{"compound": "CdZn4O5", "space_group": "I4/mmm", "method": "MACE-MPA-0 (machine-learned potential)", "mean atomic volume [A^3/atom]": 11.0}